Simulation summary

diffusion of the Si self-interstitial along the (211) twin boundary in C11b MoSi2; RPBE (remark: not checked against measurements); migration barrier in the easiest direction minus the bulk's, plus the segregation energy -2.79 eV